First-principles data

cubic SiCl4 [#217] (at 0.5 GPa) was studied in TASK, where its directionally averaged hole effective mass (harmonic mean) equals 2.439 m₀ and its 50th-percentile optical transition energy equals 12.80 eV.

SnPt3S8 [C2/m] (-1.2% biaxial strain in the (100) plane) was studied in DFT (LDA) (remark: doubtful), where its directionally averaged hole effective mass (harmonic mean) equals 0.905 m₀.

tetragonal VTiF6 [#139] was studied in DFT (r2SCAN) (remark: doubtful), where its directionally averaged hole effective mass (harmonic mean) equals 9.219 m₀.

SeOF2 [Pca21] was studied in DFT (LDA), where its directionally averaged hole effective mass (harmonic mean) equals 1.036 m₀.